DFT results

CdGeO3 [R-3c] was studied in rSCAN, where its average electron effective mass equals 0.21 m_0. Cu2HgSiSeS2Te [Cm] (under uniaxial strain of +1% in the [001] direction) was studied in r²SCAN+D3(BJ)+SOC, where its theoretical direct gap Eg,dir equals 0.555 eV. PbSi6CGe6 [Cm] (biaxially strained by -1% in the (001) plane) was studied in BEEF-vdW, where its cell volume per atom equals 20.8 Å³ per atom. Within MVS, ZnAl4P4S [R3m] is found to have an average electron effective mass of 0.35 m_0.